DFT results

At the r2SCAN level, a neutral native Y interstitial (Yᵢ) in Y₄Bi₃ (space group I4̄3d, cubic) (28-atom host supercell, Y-rich regime) shows a formation enthalpy of 3.2 eV.
At the r2SCAN level, NbWS2Se2 (space group Cm) shows a density of states within about 0.4 eV of the Fermi energy of 0.386 states/eV per atom.
According to PET-OMAD-S (machine-learned potential), ordered Sr₀.₈Ca₀.₂S (space group I4/mmm, tetragonal) has an elastic constant C44 of 25.19 GPa, a Poisson's ratio νH in the Hill approximation of 0.239, an aggregate compressional wave velocity VP of 5.240 km s⁻¹, a transverse elastic wave velocity in the polycrystal of 3.068 km s⁻¹ and a Debye temperature derived from elastic moduli of 342.8 K.
According to LDA, Sc₈Rh₄Co₂NiPd (space group P2/m, monoclinic) has a density of states within about 0.4 eV of the Fermi energy of 0.595 states/eV per atom.
At the LDA level, a (0 1 0)-oriented VCoNi₂Si₅ surface (space group Imm2, orthorhombic) (t_film = 7.6 Å) (remark: doubtful: it includes the strain energy of another functional's geometry) shows a surface energy σ of 2.0 J/m2.
According to MS0, a neutral Zr vacancy defect (Vac_Zr) in ZrTiCu₂Si₄ (space group P4mm, tetragonal) (32-atom simulation cell) has a density of states within about 0.4 eV of the Fermi energy of 0.383 states/eV per atom.
According to HSE06, a (1 1 0)-oriented Ta₄WRu surface (space group P4/mmm, tetragonal) (t_film = 6.8 Å) has a calculated electronic band gap of 0.0 eV.
According to r²SCAN+SOC, a neutral Hf-on-Au antisite in Hf2ZrRhAu2Al3 (space group Amm2) (36-atom cell, from the pure elements) (remark: doubtful: it includes the strain energy of another functional's geometry) has a formation enthalpy of 3.7 eV.
At the r2SCAN level, CaPb2Te3 (space group P-3m1) shows an E_f of -1.0 eV atom⁻¹.
At the PBEsol level, a (1 0 0)-oriented ZnSe surface (space group Pmmn, orthorhombic) (t_film = 4.0 Å) shows a surface energy σ of 0.3 J/m2. Measurements on ZnSe (F-43m) find a surface energy of 0.6 J/m² ((110) face, fracture energy, fracture experiments).
According to HISS, a (0001)-oriented Ir₂In₃ surface (space group P3̄m1, trigonal) (t_film = 5.5 Å) (remark: doubtful) has a density of states within about 0.2 eV of the Fermi energy of 0.436 states/eV per atom.
According to r²SCAN+rVV10, a (101̄0)-oriented Sc₃GaO surface (space group P6₃/mmc, hexagonal) (t_film = 5.3 Å) (remark: doubtful) has a density of states within about 0.2 eV of the Fermi energy of 0.637 states/eV per atom.
According to vdW-DF3-opt2, a (0 1 0)-oriented La₂Co₂Ge₂N surface (space group C2/m, monoclinic) (t_film = 7.9 Å) has a work function of 4.0 eV.
At the PET-OMat-S (machine-learned potential) level, W₃Pd (space group Pm3̄n, cubic) shows a bulk modulus B of 259 GPa.
According to SG4, neutral antisite Ir on the Ge sublattice (Ir_Ge) in CaIr₂SiGe (space group P4/nmm, tetragonal) (30-atom cell, chemical potentials of the pure elements) (remark: doubtful: it includes the strain energy of another functional's geometry) has a formation enthalpy of 1.3 eV.
According to r2SCAN, a (0 0 1)-oriented Fe₄PdNi₇ surface (space group P1̄, triclinic) (t_film = 6.1 Å) has a work function of 5.0 eV.
According to HSE06, a (112̄0)-oriented KAgF₆ surface (space group R3̄m, rhombohedral) (t_film = 3.8 Å) has a calculated smallest direct gap of 3.825 eV.
At the r2SCAN level, a neutral N vacancy defect (Vac_N) (5-fold site) in Mg₂ZnBN₃ (space group P6₃/mmc, hexagonal) (42-atom cell, chemical potentials of the pure elements) shows a formation enthalpy of 3.5 eV.
According to HSE06, NbWMo2 (space group Immm) has a density of states within about 0.2 eV of the Fermi energy of 0.348 states/eV per atom and an average band velocity magnitude at EF of 8.800 10⁵ m/s.
At the vdW-DF2 level, neutral antisite Co on the Ni sublattice (Co_Ni) in LaCoNi (space group P6̄m2, hexagonal) (24-atom simulation cell) shows a density of states within about 0.4 eV of the Fermi energy of 1.004 states/eV per atom, a spin polarization near EF of -11.73 %, a total magnetic moment per cell of 1.711 Bohr magnetons and a largest local magnetic moment (spin contribution) of 0.839 Bohr magnetons.
At the LDA level, a sheet of SnGeBi₄Se₈ (space group Cm, monoclinic) (1 layer thick) (remark: doubtful) shows a work function of 5.6 eV.
According to PET-OMAD-S (machine-learned potential), Mg2PdAl (space group P63/mmc) has a volume per atom of 18 Å^3/atom.
According to HSE12s, the (10-10) surface of Cd3S2Se (space group P63mc) (3.6 Å film) has a calculated electronic band gap of 2.8 eV.
At the HSE06 level, Si-site As (As_Si) in LaAg₂Si₂ (space group I4/mmm, tetragonal) (site fraction 1/10) shows a density of states within about 0.4 eV of the Fermi energy of 0.189 states/eV per atom.